Simulation summary

Compound	Case	Theory	Remark	1σ(E_centroid) for O K-edge XAS over 32 sites [eV]	Mean O K-edge absorption centroid energy of the 3 O atoms bonded to 2 Ga and 1 Zn (window 528–548 eV, broadening 1 eV, energy scale calibrated to the measured peak of ZnO) [eV]	O K-edge XAS centroid (528–548 eV, 1 eV broadening, calibrated to the measured ZnO peak, averaged over the 3 O sites bonded to 2 In, 1 Ga and 1 Zn) [eV]	Mean O K-edge absorption centroid energy of the 3 O atoms bonded to 2 In and 2 Zn (window 528–548 eV, broadening 1 eV, energy scale calibrated to the measured peak of ZnO) [eV]	Normalized first moment of the O K-edge absorption spectrum over 528–548 eV (1 eV broadening, calibrated to the measured ZnO peak, 4-site average for O bound to 3 In) [eV]	O K-edge XAS centroid (528–548 eV, 1 eV broadening, calibrated to the measured ZnO peak, averaged over the 3 O sites bonded to 1 In, 1 Ga and 1 Zn) [eV]
amorphous InGaZnO₄ quenched at 270 K/ps	O atom (of those within 4 Å) whose 1s level changes most at an O vacancy (charge 0)	r2SCAN with half a core hole	such values missed their lab check; a learned potential made the glass; some sites may ionize in a larger cell; some sites aren't minima in HSE06; some sites include a lasting rearrangement of the glass	0.30	539.14	538.80	538.42	538.40	538.74